Calculated properties

* HfO<sub>2</sub> (tetragonal, P42/nmc) with [Al] = 12.5% of cation sites, compensating [V_O] = 3.12% of O sites and the dopants filling consecutive cation planes normal to the FE-phase b axis one by one, supercell of Hf<sub>28</sub>Al<sub>4</sub>O<sub>62</sub>, σ<sub>ij</sub> = 0 for all components: HSE06 (remark: the same calculation in r2SCAN+rVV10 missed its lab check; the tetragonal cell is distorted, and is tetragonal only on average) ε<sub>r</sub>^S (static, mean) 28.0, smallest principal value of ε<sub>r</sub>^S (static) 23.5, intermediate principal static dielectric constant (strain-clamped) 29.2, largest principal static relative permittivity ε^S 31.5
* monoclinic HfO<sub>2</sub>, space group P21/c, doped with samarium (18.8% of cation sites) and containing 4.69% compensating oxygen vacancies, no applied stress, one SQS realization with cell contents Hf<sub>26</sub>Sm<sub>6</sub>O<sub>61</sub>: r2SCAN+rVV10 ε<sub>r</sub>^S (static, mean) 17.3, smallest principal value of ε<sub>r</sub>^S (static) 15.3, intermediate principal static dielectric constant (strain-clamped) 17.9, largest principal static relative permittivity ε^S 18.8